DFT results

Q: What does SevenNet-0 (machine-learned potential) give for InGaAlN3 [Cm]?
A: The elastic Debye temperature is 546.1 K.

Q: What does DFT-PBEsol give for CsRbK2ZnSb2 [R3m]?
A: The elastic Debye temperature is 105.4 K.

Task: estimate the DFT-PBEsol result for Li2SrSnTe4 [I-42m].
Answer: elastic Debye temperature 167.9 K

Q: What does SevenNet-0 (machine-learned potential) give for SrSc2Te4 [P2/m]?
A: The elastic Debye temperature is 177.7 K.

Q: What does hybrid DFT (HSE06) give for Sn2SiGe3 [P3m1]?
A: The elastic Debye temperature is 321.4 K.

Task: estimate the DFT-PBEsol result for MgZn2Se3 [P-4m2].
Answer: elastic Debye temperature 257.7 K

Q: What does DFT-PBEsol give for SrZrPd2 [P4/mmm]?
A: The elastic Debye temperature is 246.0 K.

Q: What does DFT-PBEsol give for SrBePH [P3m1]?
A: The elastic Debye temperature is 532.2 K.

Q: What does GFN1-xTB (tight binding) give for ScInGaAl3P6 [P3]?
A: The elastic Debye temperature is 340.1 K.

Q: What does DFT-PBEsol give for Ta4CN3 [Pm]?
A: The elastic Debye temperature is 375.0 K.

Task: estimate the SG4 result for Hf2ZrRh [P4/mmm].
Answer: elastic Debye temperature 270.0 K

Q: What does PET-MAD-S 1.6 (machine-learned potential) give for Al4NP2As [Pmm2]?
A: The elastic Debye temperature is 558.1 K.